We ran HISS on V_O close to the interface of SiO<sub>2</sub> with unstrained Si<sub>0.25</sub>Ge<sub>0.75</sub>(001) (layer: amorphous SiO<sub>2</sub>, distance from interface 1: 1.5 Å, bonded atoms: 2 Si) (remark: one site in one model; one charge is only metastable; the same calculation in HSE06 missed its lab check) and found that its ε(+1/0) − E<sub>VBM</sub>, Si<sub>0.25</sub>Ge<sub>0.75</sub> is -1.81 eV.